First-principles data

F on O's site in amorphous InGaZnO4, at an O site originally bonded to Ga at 1.86 Å, Zn at 1.97 Å, In at 2.21 Å by DD-PBE0 (remark: a learned potential made the glass; not checked against measurements; one site in one model; includes a lasting rearrangement of the glass) -> (1+/1-) level's depth below the conduction band minimum -0.45 eV